{"compound": "Ta2RuGe2", "space_group": "P4/mbm", "method": "r2SCAN+SOC", "theoretical VBM–CBM gap [eV]": 0.00}